At the ωB97X-D3(BJ) level, the product complex for the gas-phase ligand-exchange reaction WO2Cl2 + AlH3 → WH(O)2Cl + AlH2Cl (singlet state) shows a molar entropy at 298 K and 1 bar referenced to the isolated reactants of -147.9 J/(mol K), a bond length d_O–Al of the additional bond between the two reacting species of 1.87 angstrom, a Mayer bond order of the additional O–Al bond between the two reactants of 0.65 and a net Hirshfeld charge on the first reactant moiety of -0.02 e.
According to ωB97X-D3(BJ), an intermediate of the gas-phase ligand exchange HfF4 + AlI3 → HfF3I + AlFI2 (singlet, with both the old and the new bonds, off the path) has a molar entropy at 298 K and 1 bar referenced to the isolated reactants of -168.1 J/(mol K), a bond length d_Hf–I of the additional bond between the two reacting species of 3.04 angstrom, a Mayer bond order of the additional Hf–I bond between the two reactants of 0.42 and a net Hirshfeld charge on the first reactant moiety of -0.25 e.
At the ωB97X-D3(BJ) level, the reactant complex of the gas-phase reaction Si(CH3)3(OCH3) + C6H5OH → Si(CH3)3(OC6H5) + CH3OH (singlet; second reactant: a molecular model of a phenolic hydroxyl; surface modeled: an oxidised carbon mask, or a resist) shows a molar entropy at 298 K and 1 bar referenced to the isolated reactants of -158.9 J/(mol K) and a net Hirshfeld charge on the first reactant moiety of 0.09 e.
At the ωB97X-D3(BJ) level, an intermediate in the gas-phase ligand-exchange reaction BCl3 + AlH3 → BHCl2 + AlH2Cl (S = 0, new bonds formed and old bonds not yet broken) shows a molar entropy at 298 K and 1 bar referenced to the isolated reactants of -136.5 J/(mol K), a bond length d_B–Al of the additional bond between the two reacting species of 2.48 angstrom, a Mayer bond order of the additional B–Al bond between the two reactants of 0.19 and a net Hirshfeld charge on the first reactant moiety of -0.13 e.
According to ωB97X-D3(BJ), the reactant complex of the gas-phase reaction RuO4 + SiF(OSiH3)3 → RuO3(OSi(OSiH3)3)F (singlet; second reactant: a molecular model of a fluoride; surface modeled: silica) has a molar entropy at 298 K and 1 bar referenced to the isolated reactants of -142.3 J/(mol K) and a net Hirshfeld charge on the first reactant moiety of 0.05 e.
At the ωB97X-D3(BJ) level, the reactant complex of the gas-phase protolysis Cu(acac)2 + HCOOH → Cu(HCOO)(acac) + Hacac (doublet; Hacac: acetylacetone (enol), acac: acetylacetonate) shows a molar entropy at 298 K and 1 bar referenced to the isolated reactants of -153.5 J/(mol K), a net Hirshfeld charge on the first reactant moiety of 0.04 e and a spin density summed over the first reactant's atoms of 1.00.
According to ωB97X-D3(BJ), the product complex of the gas-phase ligand exchange MoO2Br2 + Al(CH3)3 → MoO2(CH3)Br + Al(CH3)2Br (singlet) has a molar entropy at 298 K and 1 bar referenced to the isolated reactants of -177.5 J/(mol K), a bond length d_O–Al of the additional bond between the two reacting species of 1.89 angstrom, a Mayer bond order of the additional O–Al bond between the two reactants of 0.57 and a net Hirshfeld charge on the first reactant moiety of -0.02 e.
At the ωB97X-D3(BJ) level, the reactant complex of the gas-phase ligand exchange Pt(CH3)2(cod) + AlCl3 → Pt(CH3)(cod)Cl + Al(CH3)Cl2 (singlet; cod: 1,5-cyclooctadiene) shows a molar entropy at 298 K and 1 bar referenced to the isolated reactants of -177.3 J/(mol K), a bond length d_Pt–Al of the additional bond between the two reacting species of 2.53 angstrom, a Mayer bond order of the additional Pt–Al bond between the two reactants of 0.51 and a net Hirshfeld charge on the first reactant moiety of 0.41 e.
According to ωB97X-D3(BJ), the reactant-side complex (gas-phase ligand exchange, RuF5 + Zn(C2H5)2 → Ru(C2H5)F4 + Zn(C2H5)F) (2S + 1 = 4) (remark: spin-contaminated) has a molar entropy at 298 K and 1 bar referenced to the isolated reactants of -148.2 J/(mol K), a bond length d_F–Zn of the additional bond between the two reacting species of 2.14 angstrom, a Mayer bond order of the additional F–Zn bond between the two reactants of 0.19, a net Hirshfeld charge on the first reactant moiety of -0.42 e and a spin density summed over the first reactant's atoms of 3.97.
At the ωB97X-D3(BJ) level, an intermediate in the gas-phase ligand-exchange reaction AlCl3 + AlH3 → AlHCl2 + AlH2Cl (S = 0, new bonds formed and old bonds not yet broken) shows a molar entropy at 298 K and 1 bar referenced to the isolated reactants of -139.6 J/(mol K), an Al–Al distance (additional bond between the reactants) of 2.78 angstrom, an aluminum–aluminum Mayer bond order for the additional bond joining the two reactants of 0.22 and a net Hirshfeld charge on the first reactant moiety of -0.02 e.
According to ωB97X-D3(BJ), an intermediate of the gas-phase silylation Rh(hfac)(CO)2 + Si2H6 → Rh(SiH3)(CO)2 + SiH3OC(CF3)(CHC(CF3)(O)) (singlet, whose only reacting bonds are the old Rh-O and the new Rh-Si; hfac: hexafluoroacetylacetonate) has a molar entropy at 298 K and 1 bar referenced to the isolated reactants of -153.0 J/(mol K), a bond length d_Rh–Si of the additional bond between the two reacting species of 2.35 angstrom, a Mayer bond order of the additional Rh–Si bond between the two reactants of 0.87 and a net Hirshfeld charge on the first reactant moiety of 0.10 e.
According to ωB97X-D3(BJ), the product complex for the gas-phase ligand-exchange reaction RuCl2(CO)3 + AlH3 → RuHCl(CO)3 + AlH2Cl (singlet state) has a molar entropy at 298 K and 1 bar referenced to the isolated reactants of -151.9 J/(mol K), a bond length d_Ru–Al of the additional bond between the two reacting species of 2.65 angstrom, a Mayer bond order of the additional Ru–Al bond between the two reactants of 0.33, a bond length d_Ru–H of the additional bond between the two reacting species of 1.69 angstrom, a Mayer bond order of the additional Ru–H bond between the two reactants of 0.53 and a bond length d_Cl–Al of the additional bond between the two reacting species of 2.22 angstrom.
At the ωB97X-D3(BJ) level, the product complex of the gas-phase ligand exchange Cu(acac)2 + AlCl3 → Cu(acac)Cl + Al(acac)Cl2 (doublet; acac: acetylacetonate) shows a molar entropy at 298 K and 1 bar referenced to the isolated reactants of -172.8 J/(mol K), a bond length d_Cu–Cl of the additional bond between the two reacting species of 2.30 angstrom, a Mayer bond order of the additional Cu–Cl bond between the two reactants of 0.55, a bond length d_O–Al of the additional bond between the two reacting species of 1.96 angstrom, a Mayer bond order of the additional O–Al bond between the two reactants of 0.48 and a net Hirshfeld charge on the first reactant moiety of 0.43 e.
According to ωB97X-D3(BJ), the reactant complex of the gas-phase abstraction Mo(N(CH3)2)4 + H → Mo(CH3NCH2)(N(CH3)2)3 + H2 (in the doublet electronic state) has a molar entropy at 298 K and 1 bar referenced to the isolated reactants of -98.8 J/(mol K), a bond length d_Mo–H of the additional bond between the two reacting species of 1.69 angstrom, a Mayer bond order of the additional Mo–H bond between the two reactants of 0.93, a net Hirshfeld charge on the first reactant moiety of 0.12 e and a spin density summed over the first reactant's atoms of 0.99.
According to ωB97X-D3(BJ), the reactant complex of the gas-phase ligand exchange Al(CH3)2Cl + AlH3 → AlH(CH3)Cl + AlH2(CH3) (singlet) has a molar entropy at 298 K and 1 bar referenced to the isolated reactants of -154.7 J/(mol K), an Al–Al distance (additional bond between the reactants) of 2.81 angstrom, an aluminum–aluminum Mayer bond order for the additional bond joining the two reactants of 0.19, a bond length d_Cl–Al of the additional bond between the two reacting species of 2.28 angstrom, a Mayer bond order of the additional Cl–Al bond between the two reactants of 0.66 and a net Hirshfeld charge on the first reactant moiety of 0.05 e.
According to ωB97X-D3(BJ), the reactant complex of the gas-phase abstraction WH2Cp2 + NH2 → WHCp2 + NH3 (in the doublet electronic state) has a molar entropy at 298 K and 1 bar referenced to the isolated reactants of -108.7 J/(mol K), a net Hirshfeld charge on the first reactant moiety of 0.03 e and a spin density summed over the first reactant's atoms of 0.01.